DFT results

[rev-vdW-DF2] HfPd2Te6 (space group P-3m1, #164): N(E) within ~0.4 eV of EF = 0.510 states/eV per atom
[vdW-DF2] Mn8Ge (space group I4/mmm, #139): N(E) within ~0.4 eV of EF = 1.418 states/eV per atom
[r²SCAN+SOC] A15 Mo3Pt (space group Pm-3n), Ag substituting for Pt, 1 in 8: N(E) within ~0.4 eV of EF = 0.931 states/eV per atom
[optB88-vdW] MgAg2Sn (space group P4/mmm, #123): N(E) within ~0.4 eV of EF = 0.305 states/eV per atom
[DFT-r2SCAN] Nb4GeC2Sb (space group P-6m2), neutral Sb interstitial, 32-atom cell: N(E) within ~0.4 eV of EF = 0.443 states/eV per atom
[DFT-PBEsol] CrMnAs (space group P4/nmm), Fe substituting for Mn, 1 in 8: N(E) within ~0.4 eV of EF = 0.942 states/eV per atom, spin polarisation near the Fermi level = -2.54 %, net spin magnetic moment per cell = 0.120 Bohr magnetons, maximum local spin moment = 2.685 Bohr magnetons
[vdW-DF3-opt2] TaPtS2Se2 (space group P3m1, #156), substitutional iron on the tantalum site, 1 in 4: N(E) within ~0.4 eV of EF = 0.243 states/eV per atom
[DFT-r2SCAN] Ta3Ni2 (space group I4/mmm, #139), neutral tantalum-on-nickel antisite, 25-atom cell: N(E) within ~0.4 eV of EF = 0.809 states/eV per atom
[DFT-HSE06] L12 FePd3 (space group Pm-3m), As substituting for Fe, 1 in 8: N(E) within ~0.4 eV of EF = 0.394 states/eV per atom, spin polarisation near the Fermi level = -32.73 %, net spin magnetic moment per cell = 31.74 Bohr magnetons, maximum local spin moment = 3.868 Bohr magnetons
[DFT-r2SCAN] SrPt4Ge12 (space group Im-3, #204), substitutional gold on the platinum site, 25% Au (remark: doubtful: the average over energy may be far from the value at the Fermi level itself, and can even change the other way): N(E) within ~0.4 eV of EF = 0.439 states/eV per atom
[DFT-HSE06] ScTi2Al4 (space group I4/mmm, #139): N(E) within ~0.4 eV of EF = 0.628 states/eV per atom
[DFT-HSE06] HfZr3Sb2P2 (space group P3m1, #156): N(E) within ~0.4 eV of EF = 0.222 states/eV per atom
[DFT-HSE06] LaZnGa3 (space group I4mm), Li substituting for Ga (5-fold site), 1 in 15: N(E) within ~0.4 eV of EF = 0.244 states/eV per atom
[DFT-r2SCAN] Sc2Pd2Ge (space group C2/c), Au substituting for Pd, 1 in 12: N(E) within ~0.4 eV of EF = 0.501 states/eV per atom
[rVV10] Hf2Ni2Si3 (space group P2_1/m, #11), substitutional arsenic on the silicon site (3-fold site), 1 in 12: N(E) within ~0.4 eV of EF = 0.428 states/eV per atom
[GAM] Ti2MoAl5 (space group P4/mmm), Nb substituting for Ti (site 2 of 2), 1 in 8: N(E) within ~0.4 eV of EF = 0.725 states/eV per atom
[DFT-PBEsol] Pd5Sn2 (space group Ibam, #72): N(E) within ~0.4 eV of EF = 0.393 states/eV per atom
[DFT-HSE06] Ba2CaRuFe2O9 (space group P-3m1): N(E) within ~0.4 eV of EF = 0.077 states/eV per atom, spin polarisation near the Fermi level = 98.46 %, maximum local spin moment = 3.904 Bohr magnetons
[DFT-r2SCAN] tungsten digermanide (WGe2) (space group I4/mmm, #139): N(E) within ~0.4 eV of EF = 0.226 states/eV per atom
[DFT-r2SCAN] SrFe2PAs (space group I4mm), neutral Fe vacancy, 25-atom cell: N(E) within ~0.4 eV of EF = 0.645 states/eV per atom
[r²SCAN+D3(BJ)] Hf3S4Te2 (space group P-3m1, #164), neutral tellurium-on-hafnium antisite (3-fold site), 36-atom cell: N(E) within ~0.4 eV of EF = 0.146 states/eV per atom
[DFT-r2SCAN] Nb3Co (space group Pm-3n, #223): N(E) within ~0.4 eV of EF = 0.932 states/eV per atom, GH = 89.16 GPa, aggregate Young's modulus Y (VRH) = 233.3 GPa, single-crystal elastic constant C11 = 389.7 GPa, single-crystal elastic constant C12 = 109.4 GPa, single-crystal elastic constant C44 = 65.32 GPa
[DFT-PBEsol] Nb3MoN4 (space group Amm2), C substituting for N (next to 1 Mo and 5 Nb), 8.33% C: N(E) within ~0.4 eV of EF = 0.206 states/eV per atom
[DFT-r2SCAN] Mn2B (space group I4/mcm): N(E) within ~0.4 eV of EF = 0.919 states/eV per atom